Calculated properties

formula, symmetry, theory, remark, result
CsIOF4, #62, r2SCAN+rVV10, -, shear modulus of elasticity 7 GPa; E 20 GPa
CuGePS, #160, Boltzmann equation in r2SCAN+rVV10, without scattering by electrons, "max-to-min anisotropy ratio of the phonon thermal conductivity at room temperature from r²SCAN BTE calculations 1.15; κ_lat along the lowest-conductivity axis (T = 300 K, BTE, r²SCAN) 18.54 W/mK; κl,avg (300 K, phonon BTE, r2SCAN) 20.41 W/mK"
Mn3Sn2, #62, DFT-r2SCAN, -, B0 70 GPa
Bi2Mo2O9, Pbcn, "PBEsol, on the structure from r2SCANh", -, PBEsol high-frequency dielectric constant 6.14